Simulation summary

| formula | space group | case | functional | surface energy σ [J m⁻²] |
|---|---|---|---|---|
| (100)-oriented orthorhombic ordered Zr₀.₅Ti₀.₅Si surface | Pmn2₁, #31 | 7.5 Å thick film | PBE | 1.82 |